Calculated properties

compound, symmetry, method, mass per unit volume [g/cm3], ⟨d_NN⟩ [angstrom], cell parameter a [angstrom], c-axis lattice parameter [angstrom], average of the 6 shortest interatomic distances from the Lu site [angstrom]
LaLuSc2O6, "R3, rhombohedral", DFT-PBEsol, 5.879, 2.126, 5.737, 14.85, 2.225